Calculations on Al3IrTa2 (space group P6_3/mmc) (external pressure of 16 GPa) with PBEsol yield an electronic density of states near the Fermi level (within about 0.4 eV) of 0.488 states/eV per atom.
Calculations on Au7Nb6 (space group R-3m) with optB86b-vdW yield an electronic density of states near the Fermi level (within about 0.4 eV) of 1.042 states/eV per atom.